First-principles data

When monoclinic Ba4Tl3InBi3As [Cm] is calculated with DFT (r2SCAN), the longitudinal sound speed in the polycrystalline material is 2.654 km/s, the aggregate shear-wave velocity VS is 1.489 km/s and the Debye temperature ΘD from the average sound velocity is 145.7 K.
When tetragonal CsBeAs [P4/nmm] is calculated with vdW-DF3-opt1, the longitudinal sound speed in the polycrystalline material is 3.218 km/s, the aggregate shear-wave velocity VS is 2.034 km/s and the Debye temperature ΘD from the average sound velocity is 229.8 K.
When orthorhombic ordered Ba0.5Ca0.5Pd2Zn2 [Cmmm] is calculated with DFT (PBEsol), the longitudinal sound speed in the polycrystalline material is 3.779 km/s, the aggregate shear-wave velocity VS is 1.618 km/s and the Debye temperature ΘD from the average sound velocity is 202.5 K.
When cubic Ba2CaSeO6 [Fm-3m] is calculated with PET-OMAD-S (machine-learned potential), the longitudinal sound speed in the polycrystalline material is 5.983 km/s, the aggregate shear-wave velocity VS is 3.469 km/s and the Debye temperature ΘD from the average sound velocity is 479.9 K.
When triclinic SrAs2SeS3 [P1] is calculated with DFT (PBEsol) (remark: doubtful: it relaxed to a cell whose proportions differ from the given one's by over 8%), the longitudinal sound speed in the polycrystalline material is 2.848 km/s, the aggregate shear-wave velocity VS is 1.425 km/s and the Debye temperature ΘD from the average sound velocity is 159.8 K.
When Zn2Cd2SSe2Te [P1] is calculated with DFT (PBEsol), the longitudinal sound speed in the polycrystalline material is 3.933 km/s, the aggregate shear-wave velocity VS is 1.956 km/s and the Debye temperature ΘD from the average sound velocity is 221.9 K.
We ran PET-OMAD-S (machine-learned potential) on Nb3W5 [Im-3m] and found that its longitudinal sound speed in the polycrystalline material is 4.776 km/s, its aggregate shear-wave velocity VS is 2.323 km/s and its Debye temperature ΘD from the average sound velocity is 306.4 K.
When monoclinic MgZnCd5Te7 [Cm] is calculated with DFT (r2SCAN), the longitudinal sound speed in the polycrystalline material is 3.364 km/s, the aggregate shear-wave velocity VS is 1.674 km/s and the Debye temperature ΘD from the average sound velocity is 172.6 K.
When ScAlSn [Cmcm] is calculated with DFT (PBEsol), the longitudinal sound speed in the polycrystalline material is 4.786 km/s, the aggregate shear-wave velocity VS is 2.434 km/s and the Debye temperature ΘD from the average sound velocity is 295.7 K.
We ran PET-MAD-S 1.6 (machine-learned potential) on cubic K2ZrWO6 [Fm-3m] and found that its longitudinal sound speed in the polycrystalline material is 7.255 km/s, its aggregate shear-wave velocity VS is 4.219 km/s and its Debye temperature ΘD from the average sound velocity is 591.5 K.
We ran DFT (r2SCAN) on monoclinic Si3CO8 [C2] and found that its longitudinal sound speed in the polycrystalline material is 6.409 km/s, its aggregate shear-wave velocity VS is 4.500 km/s and its Debye temperature ΘD from the average sound velocity is 643.2 K.
When TiNiAl4 [Amm2] is calculated with DFT (PBEsol), the longitudinal sound speed in the polycrystalline material is 7.149 km/s, the aggregate shear-wave velocity VS is 4.052 km/s and the Debye temperature ΘD from the average sound velocity is 552.0 K.